Simulation summary

[DFT (r2SCAN)] monoclinic Au2PdZn6(001) slab [C2/m, monoclinic], film thickness 7.8 Å (remark: doubtful): work function = 4.58 eV
[r²SCAN+rVV10] monoclinic NbTe4W [Cm, monoclinic], 2D sheet, 1L: computed band gap = 0.00 eV